Within r²SCAN, CuAl2PN4 (space group Pnma) is found to have a total magnetic moment per atom of 0.00 Bohr magnetons per atom.
UPtAs (space group P63/mmc) was studied in r²SCAN, where its total magnetic moment per atom equals 1.00 Bohr magnetons per atom.
Within GGA-PBE, Li7Sn (space group Fm-3m) is found to have a total magnetic moment per atom of 0.00 Bohr magnetons per atom.
Ca2SBr2 (space group P-3m1) was studied in r2SCAN+rVV10, where its total magnetic moment per atom equals 0.00 Bohr magnetons per atom.
Within r²SCAN, CaY3Co2N6 (space group Cm) is found to have a total magnetic moment per atom of 0.00 Bohr magnetons per atom.
Within r2SCAN+D4, TiTeSe (space group P3m1) is found to have a total magnetic moment per atom of 0.00 Bohr magnetons per atom.
Rb8Rh2O9 (space group P-1) was studied in r²SCAN, where its total magnetic moment per atom equals 0.00 Bohr magnetons per atom.
YZnSn (space group P-6m2) was studied in r²SCAN, where its total magnetic moment per atom equals 0.00 Bohr magnetons per atom.